{"compound": "the reaction MoCp(CO)2(NO)* → Mo(cyclo[CCHCHCHCH])(CO)2(NO)* + H* on Mo(110) precovered with 4.6 H per nm²", "system": "1.75 nm² cell", "method": "RPBE//rev-vdW-DF2", "remark": "the barrier may be too high, as the path starts above the reactants' lowest state", "barrier height from the adsorbed reactant to the transition state [eV]": 1.51, "transition-state energy relative to the gas-phase reactant [eV]": -1.91, "ΔEa,app (covered − clean), with gas-phase reference states [eV]": -0.71}
{"compound": "SiHF₃* → SiF₃* + H* on the Mo/Si-terminated (110) surface of tetragonal MoSi₂", "method": "optB88-vdW//rev-vdW-DF2", "remark": "the same calculation in rev-vdW-DF2 missed its lab check; it probably has a faster way to split; DFT didn't follow the whole path; an earlier saddle may be higher", "barrier height from the adsorbed reactant to the transition state [eV]": 0.92, "transition-state energy relative to the gas-phase reactant [eV]": -0.14}
{"compound": "CHCHCHCCHCH* dissociation into CHCHCHC* and C₂H₂* on Ru(101̄1)", "method": "rev-vdW-DF2", "remark": "this method missed its lab check", "barrier height from the adsorbed reactant to the transition state [eV]": 0.77}
{"compound": "CH₃NHCH₂(ads) → CH₃NHCH(ads) + H(ads) on the Ir(111) surface", "method": "optB88-vdW//rev-vdW-DF2", "remark": "the same calculation in rev-vdW-DF2 missed its lab check", "barrier height from the adsorbed reactant to the transition state [eV]": 0.58}
{"compound": "dissociation of adsorbed H₂ into 2 adsorbed H atoms on Rh(111) at an O precoverage of 11.9 nm⁻²", "system": "1.01 nm² cell", "method": "rev-vdW-DF2", "remark": "this method missed its lab check on clean surfaces' barriers", "barrier height from the adsorbed reactant to the transition state [eV]": 0.19, "Ea of the reverse step, with the products adsorbed apart as the reference [eV]": 0.32, "transition-state energy relative to the gas-phase reactant [eV]": 0.09, "ΔEa,app (covered − clean), with gas-phase reference states [eV]": 0.54}
{"compound": "the reaction Mo((CH3)3CNH)((CH3)3CN)(NH3)* → Mo((CH3)3CN)(NH3)* + (CH3)3CNH* on Mo/N-terminated β-Mo2N(001)", "method": "rev-vdW-DF2", "remark": "this method missed its lab check; the program warned about an electronic state", "barrier height from the adsorbed reactant to the transition state [eV]": 1.14}
{"compound": "the reaction SiH2N(C(CH3)(NCH(CH3)2))(CH(CH3)2)* → iPr-amd* + SiH2* on Si-terminated CoSi2(111)", "system": "iPr-amd: N,N'-diisopropylacetamidinate", "method": "rev-vdW-DF2", "remark": "this method missed its lab check", "barrier height from the adsorbed reactant to the transition state [eV]": 0.75}
{"compound": "reaction Si(CH3)3(N(C(CH3)(NCH(CH3)2))(CH(CH3)2))* → iPr-amd* + Si(CH3)3* on Cu(111)", "system": "iPr-amd: N,N'-diisopropylacetamidinate", "method": "rev-vdW-DF2", "remark": "this method missed its lab check; the surface itself rearranges", "barrier height from the adsorbed reactant to the transition state [eV]": 1.57, "transition-state energy relative to the gas-phase reactant [eV]": 0.72}
{"compound": "the reaction Al(N(CH3)2)2F* → Al(N(CH3)2)F* + N(CH3)2* on Al-terminated γ-TiAl(110)", "method": "RPBE//rev-vdW-DF2", "barrier height from the adsorbed reactant to the transition state [eV]": 0.96, "transition-state energy relative to the gas-phase reactant [eV]": -0.61}
{"compound": "splitting of chemisorbed CH₃CH₂CH₂CH into adsorbed CH₃CH₂CH₂C and a hydrogen adatom on Si-terminated C54-type TiSi₂(111)", "method": "rev-vdW-DF2", "remark": "this method missed its lab check", "barrier height from the adsorbed reactant to the transition state [eV]": 0.57}
{"compound": "dissociation of adsorbed CFCCHC(CF₂)O into CF₂CCHCCF* and O* on Al-terminated θ-CuAl₂(001)", "method": "rev-vdW-DF2", "remark": "this method missed its lab check", "barrier height from the adsorbed reactant to the transition state [eV]": 1.16}
{"compound": "CH₃NC(CH₃)NCH(a) → CH₃NC(CH₃)NC(a) + H(a) on NiAl(110)-Al/Ni", "method": "rev-vdW-DF2", "remark": "this method missed its lab check", "barrier height from the adsorbed reactant to the transition state [eV]": 0.91}
{"compound": "the reaction HN(CH3)2* → N(CH3)2* + H* on Al-terminated Al3Ti(110)", "method": "RPBE//rev-vdW-DF2", "barrier height from the adsorbed reactant to the transition state [eV]": 1.27, "transition-state energy relative to the gas-phase reactant [eV]": 0.76}